First-principles data

crystal; symmetry; functional; volume per atom [A^3/atom]
Ta₂HfC; Cmmm, no. 65; MACE-MPA-0 (machine-learned potential); 16.0